Ruddlesden-Popper Zr3Ba4S10 (I4/mmm) was studied in HSE06, where its lattice constant a equals 5.010 Å, its lattice constant c equals 35.60 Å, its density equals 4.251 g/cm³, its mean distance to the nearest neighbour equals 2.686 Å, its shortest distance from S to its first shell of neighbours equals 2.484 Å and its longest distance from S to its first shell of neighbours equals 2.590 Å. Within r²SCAN, Ge5Si4C3 (Pm) is found to have a lattice constant a of 6.259 Å, a lattice constant b of 3.569 Å, a lattice constant c of 8.769 Å, a density of 4.337 g/cm³, a mean distance to the nearest neighbour of 1.992 Å and a β of the conventional cell of 90.03 °. Within r²SCAN, TlMoF6 (Fm-3m) is found to have a lattice constant a of 9.339 Å, a density of 3.379 g/cm³ and a mean distance to the nearest neighbour of 2.004 Å. LaBa2SbO6 (R-3) (biaxial ε_∥ = -1%, (0001) plane) was studied in GGA-PBEsol, where its lattice constant a equals 6.053 Å, its lattice constant c equals 14.90 Å, its density equals 6.653 g/cm³, its mean distance to the nearest neighbour equals 2.177 Å, its shortest distance from O to its first shell of neighbours equals 2.002 Å and its longest distance from O to its first shell of neighbours equals 2.002 Å. Within HSE06, ZrSnO3 (Amm2) is found to have a lattice constant a of 4.065 Å, a lattice constant b of 5.898 Å, a lattice constant c of 6.035 Å, a density of 5.919 g/cm³, a mean distance to the nearest neighbour of 2.043 Å and a shortest distance from O to its first shell of neighbours of 2.001 Å. Within GGA-PBEsol, Ni3NbTe4 (P-43m) is found to have a lattice constant a of 5.660 Å, a density of 7.138 g/cm³ and a mean distance to the nearest neighbour of 2.549 Å. Ba2Si3Ge (Imm2) was studied in GGA-PBEsol, where its lattice constant a equals 4.129 Å, its lattice constant b equals 9.816 Å, its lattice constant c equals 7.445 Å, its density equals 4.749 g/cm³ and its mean distance to the nearest neighbour equals 2.738 Å. Sr5N2Se2 (C2/m) (at a pressure of 8 GPa) was studied in HSE06, where its lattice constant a equals 13.26 Å, its lattice constant b equals 5.034 Å, its lattice constant c equals 7.412 Å, its density equals 4.985 g/cm³, its mean distance to the nearest neighbour equals 2.553 Å and its shortest distance from N to its first shell of neighbours equals 2.366 Å. Zn2CdS2Se (R3m) was studied in GGA-PBEsol, where its lattice constant a equals 3.929 Å, its lattice constant c equals 29.58 Å, its density equals 4.867 g/cm³ and its mean distance to the nearest neighbour equals 2.388 Å. Within GGA-PBEsol, RhCo2PdO6 (R3) (R3 configuration, 75% heteroatomic pairs) is found to have a lattice constant a of 4.973 Å, a lattice constant c of 13.37 Å, a density of 7.360 g/cm³ and a mean distance to the nearest neighbour of 1.933 Å. Within r²SCAN, CoIr5Ta2 (Amm2) (biaxial ε_∥ = +1%, (001) plane) is found to have a lattice constant a of 4.461 Å, a lattice constant b of 5.565 Å, a lattice constant c of 9.442 Å, a density of 19.58 g/cm³, a mean distance to the nearest neighbour of 2.691 Å and a shortest distance from Co to its first shell of neighbours of 2.683 Å. Within GGA-PBEsol, Ni7Co2Fe3 (C2) (biaxial ε_∥ = +2%, (001) plane) is found to have a lattice constant a of 8.677 Å, a lattice constant b of 5.044 Å, a lattice constant c of 5.972 Å, a density of 8.848 g/cm³, a mean distance to the nearest neighbour of 2.451 Å and a shortest distance from Ni to its first shell of neighbours of 2.454 Å.